{"formula": "Ca4CrN4", "sg": "No. 62", "xc": "r2SCAN", "shear modulus [GPa]": 39, "Young's modulus [GPa]": 99}